Computed values

* monoclinic Ga2O3, Ge–vacancy defect pair (Ge(Ga)–V(Ga)), charge -1, spin 1/2, on the Ga site with 4 O at a mean 1.84 Å and the Ga site with 4 O at a mean 1.84 Å, about Cs symmetry, nucleus: O with 3 Ga at 2.01 to 2.07 Å, with the most spin: DD-PBE0 on HSE06 geometries (remark: this charge is never the stable one) isotropic ¹⁷O hyperfine coupling a -51.5 MHz, axial ¹⁷O hyperfine coupling b (A∥ = a + 2b) -129 MHz, quadrupole coupling eQVzz/h of ¹⁷O -14.2 MHz, net spin on the atom (in its Voronoi cell) 0.867 electrons
* zincite (ZnO), vacancy–vacancy defect pair (V(O)–V(Zn)), charge +1, spin 1/2, about C1 symmetry, nucleus: O with 4 Zn at 1.95 to 1.98 Å, 3.02 Å from the atom with the most spin: DFT-HSE06 isotropic ¹⁷O hyperfine coupling a -4.36 MHz, axial ¹⁷O hyperfine coupling b (A∥ = a + 2b) -6.09 MHz, quadrupole coupling eQVzz/h of ¹⁷O -0.63 MHz, field-gradient asymmetry η 0.33, net spin on the atom (in its Voronoi cell) 0.033 electrons, net s spin on the atom (in its PAW sphere) 0.001 electrons
* orthorhombic Hf1 O2 (space group Pca21), substitutional C impurity at the O site (C(O)), charge -1, spin 1/2, on the O site with 4 Hf at a mean 2.18 Å, about C1 symmetry, nucleus: O with 4 Hf at 2.14 to 2.25 Å, 2.52 Å from the atom with the most spin: r²SCAN on HSE06 geometries (remark: the electron may be partly the host's own; in a test radical the isotropic part was over 25% off the all-electron value) isotropic ¹⁷O hyperfine coupling a -32.8 MHz, axial ¹⁷O hyperfine coupling b (A∥ = a + 2b) -10.1 MHz
* α-quartz SiO2 (space group P3221), C on O's site next to interstitial H, charge 0, spin 1/2, about C1 symmetry, nucleus: O with 2 Si at 1.61 to 1.62 Å, 2.8 Å from the atom with the most spin: r²SCAN on HSE06 geometries (remark: in a test radical the isotropic part was over 25% off the all-electron value) isotropic ¹⁷O hyperfine coupling a -7.42 MHz, axial ¹⁷O hyperfine coupling b (A∥ = a + 2b) -3.12 MHz
* monoclinic Ga1 In1 O4 Zn1 (space group P2/m), N–vacancy defect pair (N(O)–V(O)), Ga and Zn ordered in rows, charge 0, spin 1/2, on the O site with 2 Ga and 2 Zn at a mean 1.99 Å and the O site with 2 Ga and 2 Zn at a mean 2.03 Å, about C1 symmetry, nucleus: O with 1 Ga at 1.93 Å and 3 In at 2.22 to 2.23 Å, 1.93 Å from the atom with the most spin: DD-PBE0 on HSE06 geometries (remark: this charge is never the stable one) isotropic ¹⁷O hyperfine coupling a -74.9 MHz, axial ¹⁷O hyperfine coupling b (A∥ = a + 2b) -9.17 MHz, quadrupole coupling eQVzz/h of ¹⁷O -2.60 MHz, net spin on the atom (in its Voronoi cell) 0.070 electrons
* 4H-SiC, O–vacancy defect pair (O(C)–V(Si)), 4H polytype, charge -1, spin 1/2, on the hexagonal site of C and the quasi-cubic site of Si, about C1 symmetry, nucleus: O with 3 Si at 1.83 Å, part of the defect, 3.52 Å from the atom with the most spin: DFT-HSE06 isotropic ¹⁷O hyperfine coupling a -0.02 MHz, axial ¹⁷O hyperfine coupling b (A∥ = a + 2b) -0.53 MHz, quadrupole coupling eQVzz/h of ¹⁷O 7.01 MHz, field-gradient asymmetry η 0.05, net spin on the atom (in its Voronoi cell) 0.003 electrons, net p spin on the atom (in its PAW sphere) 0.001 electrons
* alpha-Al2O3, C–N defect pair (C(O)–N(O)), charge +2, spin 1/2, about C1 symmetry, nucleus: O with 4 Al at 1.84 to 1.96 Å, 2.64 Å from the atom with the most spin: r²SCAN on HSE06 geometries (remark: in a test radical the isotropic part was over 25% off the all-electron value) isotropic ¹⁷O hyperfine coupling a -12.5 MHz, axial ¹⁷O hyperfine coupling b (A∥ = a + 2b) -4.66 MHz
* cubic In2O3, substitutional Al impurity at the In site (Al(In)), charge +1, spin 1/2, on the In site with 6 O at a mean 2.19 Å, about C2 symmetry, nucleus: O with 1 Al at 1.93 Å and 2 In at 2.33 to 2.34 Å, with the most spin, mean of 2 alike: PBEsol on HSE06 geometries isotropic ¹⁷O hyperfine coupling a -39.4 MHz, axial ¹⁷O hyperfine coupling b (A∥ = a + 2b) -63.5 MHz, quadrupole coupling eQVzz/h of ¹⁷O -5.86 MHz, net spin on the atom (in its Voronoi cell) 0.416 electrons
* monoclinic ZrO2 (space group P21/c), interstitial N, charge 0, spin 1/2, about C1 symmetry, nucleus: O with 1 N at 1.38 Å and 3 Zr at 2.18 to 2.35 Å, 1.38 Å from the atom with the most spin: r²SCAN on HSE06 geometries (remark: this charge is never the stable one; in a test radical the isotropic part was over 25% off the all-electron value) isotropic ¹⁷O hyperfine coupling a -33.1 MHz, axial ¹⁷O hyperfine coupling b (A∥ = a + 2b) -36.6 MHz
* rutile GeO2 (space group P42/mnm), N–vacancy defect pair (N(O)–V(O)), charge +2, spin 1/2, about C2v symmetry, nucleus: O with 3 Ge at 1.88 to 1.92 Å, 2.58 Å from the atom with the most spin, mean of 4 alike: PBEsol on HSE06 geometries isotropic ¹⁷O hyperfine coupling a -4.97 MHz, axial ¹⁷O hyperfine coupling b (A∥ = a + 2b) -6.51 MHz, quadrupole coupling eQVzz/h of ¹⁷O 7.26 MHz, net spin on the atom (in its Voronoi cell) 0.035 electrons
* Si2N2O (space group Cmc21), Al on Si's site, charge 0, spin 1/2, about C1 symmetry, nucleus: O with 1 Si at 1.59 Å and 1 Al at 1.69 Å, 2.88 Å from the atom with the most spin: PBEsol on HSE06 geometries isotropic ¹⁷O hyperfine coupling a 0.10 MHz, axial ¹⁷O hyperfine coupling b (A∥ = a + 2b) -5.12 MHz, quadrupole coupling eQVzz/h of ¹⁷O -2.97 MHz, net spin on the atom (in its Voronoi cell) 0.031 electrons
* rutile (TiO2), substitutional Fe impurity at the Ti site (Fe(Ti)), charge +2, spin 2, about Cs symmetry, nucleus: O with 1 Fe at 1.76 Å and 2 Ti at 2.08 to 2.18 Å, 1.76 Å from the atom with the most spin, mean of 2 alike: DD-PBE0 on HSE06 geometries isotropic ¹⁷O hyperfine coupling a -6.33 MHz, axial ¹⁷O hyperfine coupling b (A∥ = a + 2b) -10.7 MHz, quadrupole coupling eQVzz/h of ¹⁷O -4.34 MHz, net spin on the atom (in its Voronoi cell) 0.296 electrons
* zircon-type HfSiO4, Hf-site vacancy (V(Hf)), charge +1, spin 1/2, about C1 symmetry, nucleus: O with 1 Si at 1.60 Å and 2 Hf at 2.14 to 2.29 Å, 2.76 Å from the atom with the most spin: DFT-HSE06 (remark: the state is in doubt) isotropic ¹⁷O hyperfine coupling a -1.70 MHz, axial ¹⁷O hyperfine coupling b (A∥ = a + 2b) -4.71 MHz, quadrupole coupling eQVzz/h of ¹⁷O -2.88 MHz, field-gradient asymmetry η 0.81, net spin on the atom (in its Voronoi cell) 0.024 electrons, net p spin on the atom (in its PAW sphere) 0.022 electrons
* monoclinic Hf1 O4 Zr1 (space group Pc), substitutional La impurity at the Hf site (La(Hf)), polar orthorhombic phase, Hf and Zr in alternate (001) planes, charge 0, spin 1/2, about C1 symmetry, nucleus: O with 1 Hf at 2.02 Å, 1 Zr at 2.15 Å, 1 O at 2.28 Å and 1 La at 2.51 Å, 2.28 Å from the atom with the most spin: DFT-HSE06 (remark: a lower, rearranged state exists; the defect's images may have set the spin's place) isotropic ¹⁷O hyperfine coupling a -48.1 MHz, axial ¹⁷O hyperfine coupling b (A∥ = a + 2b) -63.2 MHz, quadrupole coupling eQVzz/h of ¹⁷O -6.33 MHz, field-gradient asymmetry η 0.50, net spin on the atom (in its Voronoi cell) 0.391 electrons, net s spin on the atom (in its PAW sphere) 0.009 electrons
* cubic Mg1 O1 (space group Fm-3m), Mg-site vacancy (V(Mg)), charge +1, spin 3/2, about C2v symmetry, nucleus: O with 5 Mg at 2.12 to 2.23 Å, 2.97 Å from the atom with the most spin: PBEsol on HSE06 geometries (remark: HSE06, which gave the structure, may spread the hole too far) isotropic ¹⁷O hyperfine coupling a -8.20 MHz, axial ¹⁷O hyperfine coupling b (A∥ = a + 2b) -20.1 MHz, quadrupole coupling eQVzz/h of ¹⁷O -6.88 MHz, net spin on the atom (in its Voronoi cell) 0.490 electrons